Computed values

Compound  Space group  System  Theory  Remark  Result
dimerized Si(100)-(2×1) with one terminal Si-F bond per dimer atom  -  etch step (*Si)2(*SiF)SiF + H2O(g) → (*Si)2(*SiF)Si(OH) + HF(g) (H2O replacing F), simulation cell of 1.18 nm²  rev-vdW-DF2//r²SCAN+rVV10  not checked against measurements  adsorption energy before reaction (negative if bound) -0.55 eV; reaction energy (from the separated reactants to the separated products) 0.26 eV; reaction energy (from the separated reactants to the adsorbed products, before desorption) -0.24 eV; desorption energy of the gaseous product 0.50 eV
gaseous CH3CH2CCH  -  10 Pa partial pressure, N2 buffer gas at 100 Pa  unimolecular rate theory on ωB97M(2)//PBE0-D3(BJ)  the same calculation in ωB97M-V missed its lab check on main-group rates; faster routes may be missing  log10 of an upper bound on the total one-step unimolecular decomposition rate in s⁻¹ (100 °C) -28.7; log10 of an upper bound on the total one-step unimolecular decomposition rate in s⁻¹ (200 °C) -18.8; log10 of an upper bound on the total one-step unimolecular decomposition rate in s⁻¹ (300 °C) -12.3; log10 of an upper bound on the total one-step unimolecular decomposition rate in s⁻¹ (400 °C) -7.7; temperature at which an upper bound on the total one-step unimolecular decomposition rate reaches 0.01 s⁻¹ 605 °C
tin tantalum sulfide SnTa3S6  P6_3/mcm  structure optimized with r2SCAN  PBEsol + Boltzmann transport with a constant mean free path  the same calculation in r2SCAN missed its lab check; so anisotropic that a polycrystal's value can lie far from the mean  apparent carrier density from the size of the mean Hall coefficient at 295 K 0.529 ×10²² cm⁻³; Hall mobility at 295 K per nm of mean free path 3.16 cm²/(V s)
amorphous In-Ga-Zn-O (In:Ga:Zn = 2:2:1)  -  O atom (bonded to 2 Ga and 1 Zn; 3.79 Å from the defect) at interstitial H (charge -1; as H on metal; nearest metals Zn at 1.6 Å, In at 2.0 Å, In at 3.3 Å, Ga at 3.4 Å and In at 3.6 Å)  r2SCAN  such values missed their lab check; a learned potential made the glass; usually not the lowest form at this charge; includes a lasting rearrangement of the glass  quadrupole coupling C_Q of ¹⁷O 5.26 MHz; field-gradient asymmetry η 0.37